Calculated properties

K5AuI4 (potassium gold iodide) in I4/mmm / r2SCAN+rVV10 / mass per unit volume 3.58 g/cm^3 / signed distance to the hull of all other phases (positive above) 34 meV/atom / cohesive energy of the solid 2.80 eV atom⁻¹